Simulation summary

Formula  Space group  Theory  Remark  E_mix (ref. RbF and RbCl, both Fm3̄m) [meV atom⁻¹]
Rb₂ClF  P4/mmm, no. 123  PBEsol  doubtful: the cell and its end members may not have kept one structure  95.81